Computed values

Task: estimate the DFT (PBE) result for CdBrCl [Pmm2] (remark: doubtful: it includes the strain energy of another functional's geometry).
Answer: energy of mixing from CdCl2 and CdBr2 in the P-4m2 structure 1.217 meV/atom